Calculated properties

Compound; Case; Method; Remark; Result
amorphous indium gallium zinc oxide with an atomic ratio of In:Ga:Zn = 2:1:1; O atom (of those within 4 Å) whose 1s level changes most at an O vacancy (charge +2); r²SCAN with half a core hole; "such values missed their lab check; a learned potential made the glass; some sites aren't minima in HSE06; some sites include a lasting rearrangement of the glass"; "O K-edge absorption onset averaged over the 3 sites bonded to 2 In and 2 Zn (0.25 Mb threshold, 1 eV broadening, calibrated to the measured ZnO peak) 531.04 eV; O K-edge absorption onset averaged over the 3 sites bonded to 3 In and 1 Ga (0.25 Mb threshold, 1 eV broadening, calibrated to the measured ZnO peak) 531.26 eV; mean O K-edge NEXAFS onset of the 6 sites having 1 In, 1 Ga and 1 Zn as bonded neighbours (threshold of 0.25 Mb, spectra broadened by 1 eV and calibrated to the experimental peak of ZnO) 531.50 eV; E_centroid (O K-edge XAS, 528–548 eV, 1 eV broadening, calibrated to expt. ZnO peak, avg. of 34 sites) 538.68 eV; O K-edge absorption centroid (528–548 eV, 1 eV broadening, calibrated to the measured ZnO peak, minimum over 34 sites) 538.07 eV; O K-edge absorption centroid (528–548 eV, 1 eV broadening, calibrated to the measured ZnO peak, maximum over 34 sites) 539.28 eV"
CH₃C(CH₃)C(CH₃)CH₃(ads) on RuAl(110) with Al/Ru termination; -; r²SCAN+rVV10//rev-vdW-DF2; "the same calculation in rev-vdW-DF2 missed its lab check on binding energies; the slab's lower magnetic state isn't used"; "harmonic free energy of adsorption at 10 Pa and 200 °C 0.07 eV; harmonic free energy of adsorption at 10 Pa and 300 °C 0.37 eV; harmonic free energy of adsorption at 10 Pa and 400 °C 0.67 eV"
the gas-phase dissociation Fe(C6H6)(C4H6)⁺ → Fe(C6H6) + 1,3-C4H6⁺; ligand: butadiene; ωB97M-V//ωB97X-D3(BJ); "not checked against measurements; the double hybrid and the other functionals disagree; spin-contaminated"; energy of dissociation at 0 K 5.19 eV
α-cristobalite SiO2(101) with 4.9 single silanols per nm²; "band of the bend of OH bonded to Si (mixed with the Si-O stretch of OH bonded to Si; motion of the slab's own bonds; 2 modes per cell) at the reacting site before the step Ru(chd)(CO)3 → Ru(chd)(CO)2* + CO (chd = 1,3-cyclohexadiene), 1.6 nm² cell"; r²SCAN+rVV10; not checked against measurements; I_IR per cell (E ⊥ surface) 5.5 km/mol
hydroxylated monoclinic HfO₂(-111) slab carrying 2.3 bridging and 2.3 terminal OH groups per square nanometer; "band of the bend of OH bonded to two Hf (the lower in wavenumber of 2 such; 2 modes per cell) at the reacting site before the step O-H* + ZrCl4 → O-ZrCl3* + HCl, 1.3 nm² cell"; r²SCAN+rVV10; such values missed their lab check in r2SCAN+rVV10; "minimum harmonic wavenumber among the band's modes 925 1/cm; max. harmonic freq. in the band 946 1/cm"
reaction MoH2(NH3)Cp2* → MoH2Cp2* + NH3* on Mo/N-terminated β-Mo2N(001); -; harmonic transition-state theory on r²SCAN+rVV10//rev-vdW-DF2; "the same calculation in rev-vdW-DF2 missed its lab check on barriers; an adsorbate's ring lies on the surface, and has nearly left its metal; the barrier may be far too high, as the path may not begin at the reactant's lowest pose"; "lg(k_fwd/s⁻¹) at 200 °C -1.8; lg(k_fwd/s⁻¹) at 300 °C 0.9; lg(k_fwd/s⁻¹) at 400 °C 2.7"
non-crystalline SiC hydrogenated to 42 at.% H (cell formula Si₄₀C₄₄H₆₀); reaction Si-Si + CH3OH → Si-OCH3 + H-Si of one molecule with one Si-Si bond, at one 2.39 Å bond picked for a low transition state, with the attacked Si bonded to 2 C and 2 Si, and the leaving Si to 1 H, 2 C and 1 Si at angles of 98°, 116° and 116° to the bond; r²SCAN+rVV10; "not checked against measurements; the glass is a bond-switching model"; insertion energy of the intact molecule from the gas phase to a site beside the bond in the empty glass 0.17 eV
amorphous indium gallium zinc oxide with an atomic ratio of In:Ga:Zn = 3:2:1; "O atom (bonded to 2 In and 1 Ga; 3.22 Å from the defect) at an O vacancy (charge 0; the missing O was bonded to 3 In; nearest metals In at 1.9 Å, In at 1.9 Å, In at 2.5 Å, In at 3.0 Å and Ga at 3.4 Å)"; HSE06 on r²SCAN geometries; "such values missed their lab check; a learned potential made the glass"; ¹⁷O quadrupolar coupling constant C_Q -4.40 MHz